| crystal | space group | method | remark | result |
|---|---|---|---|---|
| AuAlSe2 | I-42d | G₀W₀@r2SCAN (with r2SCAN's spin-orbit coupling added) | - | minimum vertical band gap from one-shot GW with spin-orbit coupling 1.27 eV; calculated difference between the direct and fundamental band gaps (G0W0+SOC) 0.00 eV |
| C1 Cr2 Ga1 | P6$_3$/mmc | DFT-r2SCAN | - | G-modulus 94.5 GPa; tensile modulus 232 GPa |
| (01$\bar{1}$5) Ca3 Se4 Sn1 surface | R$\bar{3}$m | DFT-r2SCAN | - | surface energy per unit area 0.41 J/m² |
| (10$\bar{1}$4) Ag1 Rh1 S2 surface | R3m | r2SCAN+rVV10 | may be polar | surface energy per unit area 0.77 J/m² |